Simulation summary

rSCAN gives Sr3AlNbO7 (space group I4mm) (remark: doubtful: it includes the strain energy of another functional's geometry) an energy of formation of -3.17 eV/atom.
DFT (PBEsol) gives tetragonal Rb₃CrBr₆ (space group I4/mmm, No. 139) (at 8 GPa) a volume of 30.0 Å³/atom.
DFT (PBE) predicts that trigonal In₃Ga₃P₅As (space group P3m1, No. 156) (+3% shear strain between [1-100] and [0001]) has an energy relative to the unstrained cell of 2.093 meV/atom and a shear stress of 0.925 GPa.
DFT (PBE) predicts that orthorhombic CoCu₃ (space group Pmmm, No. 47) (+3% biaxial strain in the (001) plane, other dimensions held) has a density of states within about 0.2 eV of the Fermi level of 0.933 states/eV per atom, a mean Fermi velocity of 2.824 10⁵ m/s, a spin polarisation near the Fermi level of -67.21 %, a largest spin moment on one atom of 1.656 μB, an energy relative to the unstrained cell of 22.17 meV/atom and a mean in-plane stress, positive in tension of 9.303 GPa.